Computed values

## intermetallic Hf2Zr2In (#65)
r²SCAN results
formation energy: -0.16 eV/atom

## magnesium nickel oxide Mg2Ni3O8 (#12), no spin
r2SCAN+U results
formation energy: -1.46 eV/atom

## yttrium manganite (#11)
r2SCAN+U+rVV10 results
formation energy: -3.01 eV/atom

## PH2F3 (#36)
r2SCAN+D4 results
formation energy: -1.71 eV/atom